DFT results

Formula	Space group	Functional	Remark	Mixing enthalpy with respect to R3m YScSe$_{2}$ and R3m YScS$_{2}$ [meV/atom]
Y$_{2}$Sc$_{2}$Se$_{3}$S	Pm, #6	DFT-LDA	doubtful: it includes the strain energy of another functional's geometry	-17.34